Computed values

Zn15Os(CO3)16 [R-3]
functional: DFT (r2SCAN)
net magnetic moment μ: 0.00 μB per atom

orthorhombic ZnSc2Se4 [No. 62]
functional: r²SCANh
ΔE_f: -1.67 eV/atom

hexagonal Ti2AlB6 [No. 191]
functional: DFT (r2SCAN)
volume: 8.5 Å³/atom

orthorhombic BaTiN2 [No. 61]
functional: hybrid DFT (HSE06)
computed smallest direct band-gap energy E_g,dir: 2.99 eV
computed band gap including spin-orbit coupling: 2.99 eV